DFT results

Within r2SCAN meta-GGA, the (100) surface of Cs2OsO2Cl4 [I4/mmm] (3.6 Å film) is found to have an electron affinity of 3.88 eV.
Within PBEsol+D3, an ordered Mg$_{0.5}$Hg$_{0.5}$S(010) slab [Pmc2$_{1}$] (d$_{slab}$ = 14.0 Å) is found to have an electron affinity of 4.89 eV.
a Cs2 Ge3 Te5(010) slab [C2/m] (d$_{slab}$ = 4.3 Å) was studied in DFT (PBEsol), where its electron affinity equals 3.63 eV.
Within SG4, a P1 Rb1 Zn1(11$\bar{2}$0) slab [P$\bar{6}$m2] (d$_{slab}$ = 8.1 Å) is found to have an electron affinity of 1.85 eV.